Calculated properties

Within HSE06, vacant Ga site near the interface of pseudomorphic Al$_{0.5}$Ga$_{0.5}$N on GaN(0001) (4.1 Å into Al$_{0.5}$Ga$_{0.5}$N from interface 1, Ga-face (0001) GaN against Al$_{0.5}$Ga$_{0.5}$N, site bonded to 4 N) (remark: one site in one model; this method missed its lab check) is found to have a vertical level above valence band of GaN (charge -2 to -3) of 2.92 eV, a relaxation energy after the vertical transition (charge -2 to -3) of 0.78 eV, a vertical level above valence band of GaN (charge -3 to -2) of 1.53 eV, a relaxation energy after the vertical transition (charge -3 to -2) of 0.60 eV and a mass-weighted displacement ΔQ between the charge states (-2/-3) of 1.6 amu^½ Å.